rhombohedral In2AlGaZn2O8 (space group R3m, no. 160); r²SCAN; electron effective mass m*: 0.26 m_0
Li7Sn2 (space group Cmmm), (110) surface, 11.9 Å film; RPBE (remark: doubtful: it includes the strain energy of another functional's geometry); surface energy: 0.95 J/m²